First-principles data

GGA-PBEsol gives the (10-10) surface of Mn2AlO6 in P-31m (16.3 Å film) a total magnetic moment per atom of 0.56 μ_B/atom.
r²SCAN predicts that the (001) surface of MnCoPt2Ni2 in P2/m (19.0 Å film) has a total magnetic moment per atom of 1.34 μ_B/atom.
r²SCAN predicts that Pt<sub>4</sub>NiCo<sub>5</sub> in No. 65 has a total magnetic moment per atom of 1.24 μ_B/atom.
MS1 gives a (100) slab of La<sub>2</sub>Rh<sub>2</sub>Bi (ca. 8 Å thick, in the ordered crystal's own setting, outermost La sites occupied by Nd) a total magnetic moment per atom of 0.63 μ_B/atom.
GGA-PBEsol gives MnPd5 in C2/m (remark: not the ground state) a total magnetic moment per atom of 0.78 μ_B/atom.
GGA-PBEsol predicts that the Cr<sub>3</sub>Fe(0001) surface in No. 166 (6.4-Å-thick slab) has a total magnetic moment per atom of 0.38 μ_B/atom.
GGA-PBEsol gives the VIr<sub>2</sub>(001) surface in No. 141 (5.8-Å-thick slab) a total magnetic moment per atom of 0.00 μ_B/atom.
LDA (VWN) gives a freestanding sheet of CdI2-type VBr<sub>2</sub> (thickness of 4 layers) (remark: not the ground state) a total magnetic moment per atom of 1.00 μ_B/atom.